With SevenNet-l3i5 (machine-learned potential), we obtain for Nb (space group Pm-3n) a polycrystalline P-wave velocity of 4.651 km/s, an aggregate shear-wave velocity VS of 1.325 km/s and a Debye characteristic temperature from elastic data of 169.2 K. As measured, Nb (bcc) has a Debye temperature of 275 K (mean value). As measured, Nb (bcc, Im-3m) has a longitudinal speed of sound of 5100 m/s, or 5.1 km/s (293 K) and a transverse speed of sound of 2100 m/s.